Formula	Symmetry	Case	Functional	Remark	Result
monoclinic RbVOBr₄	C2	neutral hydrogen at an interstitial site (Hᵢ), cell size N_atoms = 28	HISS	doubtful: differences from other cells or methods may come from unequal k-meshes, smearings or other settings	highest spin magnetic moment among all atomic sites 0.867 Bohr magnetons
trigonal MgCd₂S₂Te	P3m1	(112̄0) surface plane, t_film = 4.2 Å	PBEsol+D3	-	ionization potential 5.92 eV